Calculated properties

amorphous InGaZnO4 generated with a cooling rate of 3 K/ps, Zn atom (bonded to 4 O; 3.95 Å from the defect) at an O vacancy holding one H (charge -1; as H on metal; the missing O was bonded to 2 Ga and 1 Zn; nearest metals Ga at 1.6 Å, Zn at 1.7 Å, Ga at 2.1 Å, Ga at 3.1 Å and Zn at 3.5 Å); HSE06 on r2SCAN geometries (remark: such values missed their lab check; a learned potential made the glass; it may ionize in a larger cell; metals trap two of the electrons, and in HSE06 such forms are almost never as stable as charge +1); electric quadrupole interaction constant C_Q(⁶⁷Zn): 36.9 MHz